Calculated properties

Crystal; Symmetry; Case; Functional; Formation enthalpy [eV]
Co2NiSi6; C2/m; V_Ni (q = 0) defect, 36-atom supercell, elemental reference states; MACE-MPA-0 (machine-learned potential); 2.43